Compound; Case; Method; Remark; Result
amorphous In-Ga-Zn-O (In:Ga:Zn = 3:1:1); "O atom (bonded to 3 In; 3.93 Å from the defect) at interstitial H (charge -1; as a hydroxyl; nearest metals In at 2.6 Å, Zn at 2.8 Å, In at 2.8 Å, In at 2.9 Å and In at 3.0 Å)"; r2SCAN; "not checked against measurements; a learned potential made the glass; it may ionize in a larger cell; metals trap two of the electrons, and in HSE06 such forms are almost never as stable as charge +1; includes a lasting rearrangement of the glass; without the cell's charged background, about 0.2 eV higher per unit of positive charge; with the core hole its sign may differ"; "initial-state O 1s binding-energy shift (relative to its element's mean in the defect-free film) -0.96 eV; initial-state O 1s binding-energy shift (relative to the same atom without the defect) -0.38 eV"
a-In-Ga-O (cation ratio In:Ga = 2:1); "O atom (bonded to 3 In; 3.92 Å from the defect) at an O vacancy holding one H (charge -1; as H on metal; the missing O was bonded to 2 In and 1 Ga; nearest metals Ga at 1.5 Å, In at 2.0 Å, In at 2.6 Å, In at 3.2 Å and Ga at 3.2 Å)"; r2SCAN; "not checked against measurements; a learned potential made the glass; it may ionize in a larger cell; metals trap two of the electrons, and in HSE06 such forms are almost never as stable as charge +1; without the cell's charged background, about 0.2 eV higher per unit of positive charge; with the core hole its sign may differ"; "initial-state O 1s binding-energy shift (relative to its element's mean in the defect-free film) -0.60 eV; initial-state O 1s binding-energy shift (relative to the same atom without the defect) 0.10 eV"
amorphous Ga2O3; "O atom (bonded to 3 Ga; 1.99 Å from the defect) at interstitial H (charge -1; as a hydroxyl; nearest metals Ga at 2.4 Å, Ga at 2.5 Å, Ga at 2.7 Å, Ga at 2.9 Å and Ga at 3.2 Å)"; r2SCAN; "not checked against measurements; a learned potential made the glass; metals trap two of the electrons; includes a lasting rearrangement of the glass; without the cell's charged background, about 0.2 eV higher per unit of positive charge; with the core hole its sign may differ"; "initial-state O 1s binding-energy shift (relative to its element's mean in the defect-free film) -0.71 eV; initial-state O 1s binding-energy shift (relative to the same atom without the defect) -0.12 eV"
a-In-Ga-O (cation ratio In:Ga = 1:5); "O atom (bonded to 1 In and 2 Ga; 2.64 Å from the defect) at an O vacancy (charge 0; the missing O was bonded to 1 In and 2 Ga; nearest metals In at 1.8 Å, Ga at 1.8 Å, Ga at 3.0 Å, Ga at 3.1 Å and Ga at 3.5 Å)"; r2SCAN; "not checked against measurements; a learned potential made the glass; with the core hole its sign may differ"; "initial-state O 1s binding-energy shift (relative to its element's mean in the defect-free film) 0.26 eV; initial-state O 1s binding-energy shift (relative to the same atom without the defect) 0.27 eV"
amorphous In-Ga-Zn oxide (In:Ga:Zn = 2:1:3); "O atom (bonded to 1 In, 1 Ga and 2 Zn; to 1 In, 1 Ga and 1 Zn without the defect; 2.73 Å from the defect) at interstitial H (charge -1; as H on metal; nearest metals Ga at 1.6 Å, Zn at 1.9 Å, Zn at 3.1 Å, In at 3.2 Å and In at 3.3 Å)"; r2SCAN; "not checked against measurements; a learned potential made the glass; usually not the lowest form at this charge; includes a lasting rearrangement of the glass; without the cell's charged background, about 0.2 eV higher per unit of positive charge; with the core hole its sign may differ"; "initial-state O 1s binding-energy shift (relative to its element's mean in the defect-free film) 0.25 eV; initial-state O 1s binding-energy shift (relative to the same atom without the defect) 0.62 eV"
amorphous In-Ga oxide (In:Ga = 3:1); "O atom (bonded to 2 In and 1 Ga; 3.07 Å from the defect) at interstitial H (charge -1; as H on metal; nearest metals In at 1.9 Å, In at 2.0 Å, Ga at 2.7 Å, In at 3.2 Å and In at 3.2 Å)"; r2SCAN; "not checked against measurements; a learned potential made the glass; usually not the lowest form at this charge; includes a lasting rearrangement of the glass; without the cell's charged background, about 0.2 eV higher per unit of positive charge; with the core hole its sign may differ"; "initial-state O 1s binding-energy shift (relative to its element's mean in the defect-free film) 0.12 eV; initial-state O 1s binding-energy shift (relative to the same atom without the defect) -0.07 eV"
a-Ga-Zn-O (cation ratio Ga:Zn = 5:1); O atom (neighbours Ga at 1.83 Å (which has 4 O), Ga at 1.87 Å (4 O), Ga at 1.89 Å (5 O)), defect-free, melt-quenched sample 8; r2SCAN; "not checked against measurements; a learned potential made the glass"; initial-state O 1s binding-energy shift (relative to its element's mean in the defect-free film) 0.40 eV
amorphous In-Zn oxide (In:Zn = 2:1); "O atom (of a hydroxyl; neighbours Zn at 2.05 Å (which has 4 O), In at 2.21 Å (5 O), In at 2.26 Å (4 O); H at 0.975 Å; 0.97 Å from the defect) at interstitial H (charge -1; as a hydroxyl; nearest metals Zn at 2.5 Å, Zn at 2.6 Å, Zn at 2.6 Å, In at 2.7 Å and In at 2.8 Å)"; r2SCAN; "not checked against measurements; a learned potential made the glass; it may ionize in a larger cell; metals trap two of the electrons, and in HSE06 such forms are almost never as stable as charge +1; without the cell's charged background, about 0.2 eV higher per unit of positive charge; with the core hole its sign may differ"; "initial-state O 1s binding-energy shift (relative to its element's mean in the defect-free film) 1.06 eV; initial-state O 1s binding-energy shift (relative to the same atom without the defect) 0.40 eV"
a-In-Zn-O (cation ratio In:Zn = 1:2); "O atom (bonded to 2 In and 2 Zn; 2.96 Å from the defect) at an O vacancy holding one H (charge -1; as H on metal; the missing O was bonded to 2 In and 2 Zn; nearest metals Zn at 1.9 Å, In at 2.1 Å, In at 2.3 Å, Zn at 2.7 Å and Zn at 3.2 Å)"; r2SCAN; "not checked against measurements; a learned potential made the glass; it may ionize in a larger cell; metals trap two of the electrons, and in HSE06 such forms are almost never as stable as charge +1; without the cell's charged background, about 0.2 eV higher per unit of positive charge; with the core hole its sign may differ"; "initial-state O 1s binding-energy shift (relative to its element's mean in the defect-free film) 0.24 eV; initial-state O 1s binding-energy shift (relative to the same atom without the defect) 0.09 eV"
amorphous In-Ga-Zn oxide (In:Ga:Zn = 2:1:1); "O atom (bonded to 1 In and 3 Zn; 3.33 Å from the defect) at interstitial H (charge +1; as a hydroxyl; nearest metals Zn at 2.5 Å, In at 2.6 Å, Zn at 2.7 Å, Ga at 2.9 Å and Zn at 2.9 Å)"; r2SCAN; "not checked against measurements; a learned potential made the glass; includes a lasting rearrangement of the glass; without the cell's charged background, about 0.2 eV higher per unit of positive charge; with the core hole its sign may differ"; "initial-state O 1s binding-energy shift (relative to its element's mean in the defect-free film) 0.28 eV; initial-state O 1s binding-energy shift (relative to the same atom without the defect) 0.04 eV"
amorphous In-Ga-Zn-O (In:Ga:Zn = 1:4:1); "O atom (neighbours Ga at 1.84 Å (which has 4 O), Zn at 1.99 Å (4 O), In at 2.11 Å (6 O); 2.58 Å from the defect) at an O vacancy (charge 0; the missing O was bonded to 2 Ga and 1 Zn; nearest metals Ga at 1.5 Å, Ga at 1.6 Å, Zn at 2.2 Å, Zn at 3.6 Å and Zn at 3.6 Å)"; r2SCAN; "not checked against measurements; a learned potential made the glass; with the core hole its sign may differ"; "initial-state O 1s binding-energy shift (relative to its element's mean in the defect-free film) -0.15 eV; initial-state O 1s binding-energy shift (relative to the same atom without the defect) 0.62 eV"
a-Ga-Zn-O (cation ratio Ga:Zn = 1:1); "O atom (bonded to 2 Ga and 1 Zn; 2.73 Å from the defect) at interstitial H (charge -1; as H on metal; nearest metals Zn at 1.7 Å, Zn at 1.8 Å, Ga at 3.0 Å, Ga at 3.1 Å and Ga at 3.1 Å)"; r2SCAN; "not checked against measurements; a learned potential made the glass; usually not the lowest form at this charge; without the cell's charged background, about 0.2 eV higher per unit of positive charge; with the core hole its sign may differ"; "initial-state O 1s binding-energy shift (relative to its element's mean in the defect-free film) -0.08 eV; initial-state O 1s binding-energy shift (relative to the same atom without the defect) -0.26 eV"
amorphous In-Ga-Zn oxide (In:Ga:Zn = 3:2:1); "O atom (bonded to 2 In and 2 Ga; to 2 In and 1 Ga without the defect; 2.50 Å from the defect) at an O vacancy holding one H (charge -1; as H on metal; the missing O was bonded to 1 In, 1 Ga and 1 Zn; nearest metals In at 1.9 Å, Ga at 2.0 Å, Zn at 2.4 Å, In at 2.5 Å and Ga at 3.0 Å)"; r2SCAN; "not checked against measurements; a learned potential made the glass; it may ionize in a larger cell; metals trap two of the electrons, and in HSE06 such forms are almost never as stable as charge +1; includes a lasting rearrangement of the glass; without the cell's charged background, about 0.2 eV higher per unit of positive charge; with the core hole its sign may differ"; "initial-state O 1s binding-energy shift (relative to its element's mean in the defect-free film) 0.36 eV; initial-state O 1s binding-energy shift (relative to the same atom without the defect) 0.55 eV"
amorphous In-Ga oxide (In:Ga = 1:1); "O atom (bonded to 1 In and 2 Ga; 2.87 Å from the defect) at an O vacancy (charge +2; the missing O was bonded to 1 In and 2 Ga; nearest metals Ga at 1.7 Å, Ga at 1.8 Å, In at 2.1 Å, Ga at 2.9 Å and Ga at 3.2 Å)"; r2SCAN; "not checked against measurements; a learned potential made the glass; includes a lasting rearrangement of the glass; without the cell's charged background, about 0.2 eV higher per unit of positive charge; with the core hole its sign may differ"; "initial-state O 1s binding-energy shift (relative to its element's mean in the defect-free film) 0.21 eV; initial-state O 1s binding-energy shift (relative to the same atom without the defect) 0.18 eV"
amorphous In-Ga-Zn-O (In:Ga:Zn = 4:2:3); "O atom (bonded to 2 In and 1 Ga; 3.18 Å from the defect) at an O vacancy with one H 3.5 Å away (charge -1; as H on metal; the missing O was bonded to 3 In and 1 Zn; the metals nearest to the vacant site are In at 1.9 Å, In at 2.2 Å, In at 2.2 Å, In at 2.4 Å and Zn at 2.9 Å)"; r2SCAN; "not checked against measurements; a learned potential made the glass; it may ionize in a larger cell; metals trap two of the electrons, and in HSE06 such forms are almost never as stable as charge +1; without the cell's charged background, about 0.2 eV higher per unit of positive charge; with the core hole its sign may differ"; "initial-state O 1s binding-energy shift (relative to its element's mean in the defect-free film) -0.76 eV; initial-state O 1s binding-energy shift (relative to the same atom without the defect) -0.47 eV"
amorphous In-Ga-Zn-O (In:Ga:Zn = 4:1:1); "O atom (neighbours In at 2.10 Å (which has 6 O), In at 2.13 Å (6 O), In at 2.18 Å (5 O), In at 2.39 Å (4 O); 3.07 Å from the defect) at an O vacancy (charge 0; the missing O was bonded to 4 In; nearest metals In at 1.9 Å, In at 2.2 Å, In at 2.3 Å, In at 2.7 Å and In at 3.9 Å)"; r2SCAN; "not checked against measurements; a learned potential made the glass; with the core hole its sign may differ"; "initial-state O 1s binding-energy shift (relative to its element's mean in the defect-free film) -0.18 eV; initial-state O 1s binding-energy shift (relative to the same atom without the defect) -0.28 eV"
amorphous phase of InGaZnO4 (3 K/ps quench); "O atom (bonded to 2 In and 1 Ga; to 3 In and 1 Ga without the defect; 3.73 Å from the defect) at interstitial H (charge -1; as a hydroxyl; nearest metals Zn at 2.5 Å, In at 2.5 Å, Zn at 2.5 Å, In at 2.6 Å and Zn at 2.6 Å)"; r2SCAN; "not checked against measurements; a learned potential made the glass; it may ionize in a larger cell; metals trap two of the electrons, and in HSE06 such forms are almost never as stable as charge +1; includes a lasting rearrangement of the glass; without the cell's charged background, about 0.2 eV higher per unit of positive charge; with the core hole its sign may differ"; "initial-state O 1s binding-energy shift (relative to its element's mean in the defect-free film) -0.61 eV; initial-state O 1s binding-energy shift (relative to the same atom without the defect) -0.67 eV"
amorphous In-Ga-Zn oxide (In:Ga:Zn = 10:1:1); "O atom (bonded to 3 In and 1 Zn; 3.11 Å from the defect) at an O vacancy (charge 0; the missing O was bonded to 2 In and 1 Ga; nearest metals In at 1.7 Å, Ga at 1.8 Å, In at 2.6 Å, Zn at 3.7 Å and Ga at 3.8 Å)"; r2SCAN; "not checked against measurements; a learned potential made the glass; with the core hole its sign may differ"; "initial-state O 1s binding-energy shift (relative to its element's mean in the defect-free film) 0.31 eV; initial-state O 1s binding-energy shift (relative to the same atom without the defect) 0.34 eV"
amorphous In-Ga-Zn-O (In:Ga:Zn = 2:1:2); "O atom (bonded to 1 In, 1 Ga and 1 Zn; to 2 In, 1 Ga and 1 Zn without the defect; 3.19 Å from the defect) at an O vacancy (charge +2; the missing O was bonded to 2 In and 1 Zn; nearest metals In at 2.2 Å, In at 2.3 Å, Zn at 2.5 Å, Zn at 2.9 Å and Ga at 3.5 Å)"; r2SCAN; "not checked against measurements; a learned potential made the glass; without the cell's charged background, about 0.2 eV higher per unit of positive charge; with the core hole its sign may differ"; "initial-state O 1s binding-energy shift (relative to its element's mean in the defect-free film) -0.14 eV; initial-state O 1s binding-energy shift (relative to the same atom without the defect) 0.34 eV"
a-In-Ga-O (cation ratio In:Ga = 1:2); "O atom (bonded to 1 In and 2 Ga; 2.94 Å from the defect) at interstitial H (charge -1; as H on metal; nearest metals In at 1.8 Å, In at 1.9 Å, Ga at 2.6 Å, Ga at 3.0 Å and Ga at 3.1 Å)"; r2SCAN; "not checked against measurements; a learned potential made the glass; usually not the lowest form at this charge; includes a lasting rearrangement of the glass; without the cell's charged background, about 0.2 eV higher per unit of positive charge; with the core hole its sign may differ"; "initial-state O 1s binding-energy shift (relative to its element's mean in the defect-free film) 0.00 eV; initial-state O 1s binding-energy shift (relative to the same atom without the defect) -0.01 eV"
amorphous In-Ga-Zn-O (In:Ga:Zn = 1:3:6); "O atom (neighbours Ga at 1.90 Å (which has 4 O), Zn at 2.02 Å (4 O), In at 2.10 Å (5 O), Zn at 2.41 Å (5 O); 2.47 Å from the defect) at an O vacancy (charge 0; the missing O was bonded to 1 In, 1 Ga and 2 Zn; nearest metals Zn at 1.6 Å, Zn at 1.7 Å, In at 2.2 Å, Ga at 2.4 Å and Zn at 2.8 Å)"; r2SCAN; "not checked against measurements; a learned potential made the glass; with the core hole its sign may differ"; "initial-state O 1s binding-energy shift (relative to its element's mean in the defect-free film) 0.11 eV; initial-state O 1s binding-energy shift (relative to the same atom without the defect) 0.45 eV"
amorphous In-Ga-Zn-O (In:Ga:Zn = 1:2:1); "O atom (bonded to 2 In and 1 Zn; 2.93 Å from the defect) at an O vacancy holding one H (charge +1; as H on metal; the missing O was bonded to 2 In, 1 Ga and 1 Zn; nearest metals Zn at 2.0 Å, In at 2.2 Å, In at 2.3 Å, Ga at 2.5 Å and In at 3.3 Å)"; r2SCAN; "not checked against measurements; a learned potential made the glass; without the cell's charged background, about 0.2 eV higher per unit of positive charge; with the core hole its sign may differ"; "initial-state O 1s binding-energy shift (relative to its element's mean in the defect-free film) -0.52 eV; initial-state O 1s binding-energy shift (relative to the same atom without the defect) 0.13 eV"
amorphous In-Ga-Zn-O (In:Ga:Zn = 1:1:2); "O atom (bonded to 1 Ga and 3 Zn; 2.71 Å from the defect) at an O vacancy with one H 3.4 Å away (charge -1; as H on metal; the missing O was bonded to 1 Ga and 3 Zn; the metals nearest to the vacant site are Zn at 1.5 Å, Ga at 1.6 Å, Zn at 2.8 Å, Zn at 3.3 Å and Zn at 3.4 Å)"; r2SCAN; "not checked against measurements; a learned potential made the glass; metals trap two of the electrons, and in HSE06 such forms are almost never as stable as charge +1; without the cell's charged background, about 0.2 eV higher per unit of positive charge; with the core hole its sign may differ"; "initial-state O 1s binding-energy shift (relative to its element's mean in the defect-free film) 0.21 eV; initial-state O 1s binding-energy shift (relative to the same atom without the defect) 0.00 eV"
a-Ga-Zn-O (cation ratio Ga:Zn = 1:2); "O atom (bonded to 2 Ga and 2 Zn; 2.74 Å from the defect) at an O vacancy holding two H (charge +2; as one H on metal and a hydroxyl; the missing O was bonded to 2 Ga and 1 Zn; nearest metals Ga at 1.9 Å, Ga at 1.9 Å, Ga at 2.9 Å, Zn at 3.0 Å and Zn at 3.3 Å)"; r2SCAN; "not checked against measurements; a learned potential made the glass; without the cell's charged background, about 0.2 eV higher per unit of positive charge; with the core hole its sign may differ"; "initial-state O 1s binding-energy shift (relative to its element's mean in the defect-free film) -0.04 eV; initial-state O 1s binding-energy shift (relative to the same atom without the defect) 0.05 eV"